Calculated properties

* Cd4SSeTe2 (No. 6), -3% biaxial strain in the (001) plane: PET-OMat-S (machine-learned potential) energy relative to the unstrained cell 11.03 meV/atom, mean in-plane stress, positive in tension -1.845 GPa
* Ti<sub>2</sub>TaVGe<sub>2</sub>Si<sub>6</sub> (C2, #5), -1% strain applied along the [010] axis: PET-OMat-S (machine-learned potential) energy relative to the unstrained cell 1.143 meV/atom, uniaxial stress, positive in tension -2.564 GPa
* Mn<sub>6</sub>GaSn (P-6m2, #187), +1.6% strain along [0001], no Poisson relaxation: MACE-MPA-0 (machine-learned potential) energy relative to the unstrained cell 1.473 meV/atom, uniaxial stress, positive in tension 2.217 GPa
* PtAuSn<sub>8</sub> (C222, #21), under biaxial strain of -2.4% in the (010) plane: PET-OMAD-S (machine-learned potential) energy relative to the unstrained cell 8.969 meV/atom, mean in-plane stress, positive in tension -2.600 GPa
* CdHgSTe (P3m1, #156), under biaxial strain of -1.5% in the (0001) plane: PBE energy relative to the unstrained cell 3.143 meV/atom, mean in-plane stress, positive in tension -1.062 GPa
* Al<sub>2</sub>GaP<sub>3</sub> (Cc, #9), +3% (001) biaxial strain, out-of-plane dimension fixed: r2SCAN+D3(BJ) energy relative to the unstrained cell 24.34 meV/atom, mean in-plane stress, positive in tension 6.094 GPa
* TaNb<sub>2</sub>V<sub>3</sub>N<sub>6</sub> (Pm, #6), -2% strain applied along the [010] axis: PET-OMat-S (machine-learned potential) energy relative to the unstrained cell 7.336 meV/atom, uniaxial stress, positive in tension -12.00 GPa
* plumbous chloride, 2D sheet, -0.5% uniaxial strain along the shortest lattice vector: PET-OMAD-S (machine-learned potential) energy relative to the unstrained cell 0.067 meV/atom, uniaxial stress, positive in tension -0.082 N/m
* MoCr<sub>3</sub> (Cmmm, #65), +3% strain along [010], no Poisson relaxation: SevenNet-l3i5 (machine-learned potential) energy relative to the unstrained cell 11.12 meV/atom, uniaxial stress, positive in tension 9.053 GPa
* CrFeO<sub>3</sub> (R32, #155), under biaxial strain of +1.5% in the (11-20) plane: rigid-ion Morse (force field) energy relative to the unstrained cell 5.134 meV/atom, mean in-plane stress, positive in tension 5.573 GPa
* MnFeNi<sub>6</sub> (Cmmm, #65), under biaxial strain of -1.5% in the (001) plane: MACE-MPA-0 (machine-learned potential) energy relative to the unstrained cell 4.864 meV/atom, mean in-plane stress, positive in tension -4.775 GPa
* TiMoCoAl (Pmmm, #47), +3% (010) biaxial strain, out-of-plane dimension fixed: PET-OMat-S (machine-learned potential) energy relative to the unstrained cell 27.24 meV/atom, mean in-plane stress, positive in tension 9.726 GPa